First-principles data

## Ag2P2O5F2 in C2/c
r²SCAN+rVV10 results
per-atom electron population of the occupied F(2p) states: 5.4
occupied F 2p band centre relative to the VBM: -6.81 eV